Calculated properties

Experiment gives MgIn2S4 (spinel, Fd-3m) a density of 4.132 g/cm³ (X-ray density). magnesium indium sulfide (C2/m) was studied in r2SCAN+rVV10, where its ρ equals 4.20 g/cm^3 and its cohesive energy per atom equals 3.77 eV per atom.
Within DFT-r2SCAN, Ir1 La1 Sb3 (Pbcm) is found to have a ρ of 8.96 g/cm^3, a ΔE vs. competing phases of 93 meV atom⁻¹, a cohesive energy per atom of 4.52 eV per atom and a density of states at the Fermi energy of 0.39 per eV per atom.
Within DFT-r2SCAN, Al2 O6 Te1 (P42/mnm) is found to have a ρ of 5.32 g/cm^3, a ΔE vs. competing phases of -128 meV atom⁻¹ and a cohesive energy per atom of 5.32 eV per atom.
Within DFT-r2SCAN, Bi1 Li1 Mg1 (Cmmm) is found to have a ρ of 4.40 g/cm^3, a ΔE vs. competing phases of 238 meV atom⁻¹ and a cohesive energy per atom of 2.16 eV per atom.
F4 N1 O3 Ti4 (P4/mmm) was studied in DFT-r2SCAN, where its ρ equals 4.26 g/cm^3, its ΔE vs. competing phases equals 28 meV atom⁻¹, its cohesive energy per atom equals 6.15 eV per atom and its density of states at the Fermi energy equals 0.24 per eV per atom.
Within DFT-r2SCAN, Ga2SiS (R3m) is found to have a ρ of 3.79 g/cm^3, a ΔE vs. competing phases of 146 meV atom⁻¹, a cohesive energy per atom of 3.57 eV per atom and a density of states at the Fermi energy of 0.12 per eV per atom.
MgPdO3 (R-3) was studied in DFT-r2SCAN, where its ρ equals 5.65 g/cm^3, its ΔE vs. competing phases equals 15 meV atom⁻¹ and its cohesive energy per atom equals 4.36 eV per atom.
Cr1 Li1 O6 Te2 (P3) was studied in r2SCAN+U, where its ρ equals 4.95 g/cm^3 and its ΔE vs. competing phases equals 19 meV atom⁻¹.
ordered MgSn0.5Ge0.5Sb2 (I-4) was studied in DFT-r2SCAN, where its ρ equals 4.56 g/cm^3, its ΔE vs. competing phases equals 45 meV atom⁻¹ and its cohesive energy per atom equals 2.77 eV per atom.
A15 Ti3Ir (Pm-3n) was studied in DFT-r2SCAN, where its ρ equals 8.90 g/cm^3, its cohesive energy per atom equals 5.91 eV per atom and its density of states at the Fermi energy equals 0.941 per eV per atom.
Cu2 O11 Pa4 (C2221) was studied in r2SCAN+U, where its ρ equals 7.47 g/cm^3.
ordered Ba0.5Sr1.5PdO3 (Pmm2) was studied in DFT-r2SCAN, where its ρ equals 6.24 g/cm^3, its ΔE vs. competing phases equals 14 meV atom⁻¹ and its cohesive energy per atom equals 4.97 eV per atom.
Within DFT-r2SCAN, Li6 Mg2 O30 Sb5 Ta5 (P1) is found to have a ρ of 6.59 g/cm^3, a ΔE vs. competing phases of 49 meV atom⁻¹ and a cohesive energy per atom of 5.55 eV per atom.
Within DFT-r2SCAN, Os7 Rh1 Si8 (R3) is found to have a ρ of 12.82 g/cm^3, a ΔE vs. competing phases of 40 meV atom⁻¹, a cohesive energy per atom of 6.62 eV per atom and a density of states at the Fermi energy of 0.40 per eV per atom.
Within DFT-PBEsol, Ti7O8N3 (C2/m) is found to have a ρ of 4.41 g/cm^3, a ΔE vs. competing phases of 58 meV atom⁻¹ and a density of states at the Fermi energy of 0.22 per eV per atom.
Within DFT-r2SCAN, Ta6GaAl3 (Amm2) is found to have a ρ of 12.34 g/cm^3, a ΔE vs. competing phases of 22 meV atom⁻¹, a cohesive energy per atom of 6.40 eV per atom and a density of states at the Fermi energy of 0.28 per eV per atom.